Computed values

According to r2SCAN+rVV10//rev-vdW-DF2, the bond-breaking step NH3* → NH2* + H* on chlorine-precovered molybdenum (110), 5.3 Cl nm⁻² (simulation cell of 1.12 nm² in the surface plane) (remark: the same calculation in rev-vdW-DF2 missed its lab check on clean surfaces' barriers; the layer rearranges into a higher form than its reference, and a lower one may exist) has an activation energy (Ea) relative to the adsorbed reactant state of 1.03 eV, an activation barrier for the back reaction starting from separately adsorbed products of 1.65 eV and a transition-state destabilisation relative to the clean surface, both energies referenced to the gas (positive = less stable) of 0.42 eV.
At the rev-vdW-DF2 level, breakdown of RuH(PF2)(PF3) already adsorbed on ruthenium (0001) into RuH(PF2)* and PF3* (remark: this method missed its lab check; an earlier saddle may be higher) shows an activation energy (Ea) relative to the adsorbed reactant state of 0.41 eV.